crystal; symmetry; case; functional; specific surface energy [J m⁻²]
ordered In0.5Al0.5As0.5Sb0.5 (11-20) surface; R3m, no. 160; slab thickness = 6.6 Å; PBE; 0.52